First-principles data

Within hybrid DFT (HSE06), a C dangling bond (backed by three Si) with added NH2 near the interface of SiO2 on the polar faces of 4H-SiC (0.9 Å into the 4H-SiC from interface 2, the C face, (000-1), of 4H-SiC against SiO2) (remark: one site in one model; a lower structure may be missing; this method missed its lab check) is found to have a position of the +1/0 charge transition level relative to the valence-band maximum of 4H-SiC of 0.62 eV. a near-interface oxygen vacancy at Al2O3/4H-SiC(0001) (2.2 Å into the amorphous Al2O3 from interface 2, the C face, (000-1), of 4H-SiC against Al2O3, at a site bonded to 3 Al) was studied in HISS (remark: one site in one model; includes a wider rearrangement of the stack; not converged with the cell's size; a lower structure may be missing; the same calculation in HSE06 missed its lab check), where its position of the +2/0 charge transition level relative to the valence-band maximum of 4H-SiC equals 2.12 eV.